Calculated properties

Task: estimate the a mean-field microkinetic model on r²SCAN+rVV10//rev-vdW-DF2 (worse than guessing on published processes) result for thermal ALD of ruthenium films on the (0001) surface of ruthenium by successive exposures to (η5-C5H5)Ru(CO)2(C2H5), O<sub>2</sub> and NH<sub>3</sub> (doses: 10 Pa for 2 s then 100 Pa for 10 s then 100 Pa for 10 s, with 5 s purges) (remark: this model missed its lab check; the model has no sink for the precursor's carbon, so any that stays limits growth; no sign that the precursor is stable).
Answer: highest temperature of the ALD window (scanned from 50 to 400 °C) 400 °C

Q: What does a mean-field microkinetic model on RPBE//rev-vdW-DF2 (worse than guessing on published processes) give for thermal ALD of Rh on Rh(211) from Rh(CH2CHCH2)3, then NH3 (doses: 10 Pa for 2 s then 100 Pa for 10 s, with 5 s purges) (remark: this model missed its lab check; every site acts as a step edge in the model; the precursor already loosens a ligand as it lands; the model has no sink for the precursor's carbon, so any that stays limits growth; no sign that the precursor is stable)?
A: The highest temperature of the ALD window (scanned from 50 to 400 °C) is 400 °C.

Q: What does a mean-field microkinetic model on rev-vdW-DF2 (worse than guessing on published processes) give for thermal ALD of Ir on Ir(111) using Ir(acac)(CO)<sub>2</sub> and H<sub>2</sub>O<sub>2</sub> (doses: 10 Pa for 2 s then 100 Pa for 10 s, with 5 s purges, acac: acetylacetonate) (remark: this model missed its lab check; the model has no sink for the precursor's carbon, so any that stays limits growth; no sign that the precursor is stable; rests on which adsorbates are assumed to crowd each other; the precursor may go on decomposing, so the real window may end far lower; the film may be impure; near this end, the outcome rests on a by-product's vapour pressure, which is very unsure)?
A: The highest temperature of the ALD window (scanned from 50 to 400 °C) is 300 °C.

Q: What does a mean-field microkinetic model on rev-vdW-DF2 (worse than guessing on published processes) give for Mo-on-Mo(111) thermal ALD with O<sub>2</sub> dosed after Mo((CH<sub>3</sub>)<sub>3</sub>CN)2(N(CH<sub>3</sub>)<sub>2</sub>)2 (doses: 10 Pa for 2 s then 100 Pa for 10 s, with 5 s purges) (remark: this model missed its lab check; the model has no sink for the precursor's carbon, so any that stays limits growth; no sign that the precursor is stable; saturation is unsure, as dense layers rebuild the surface; rests on which adsorbates are assumed to crowd each other; the precursor may go on decomposing, so the real window may end far lower; the film may be impure)?
A: The highest temperature of the ALD window (scanned from 50 to 400 °C) is 400 °C.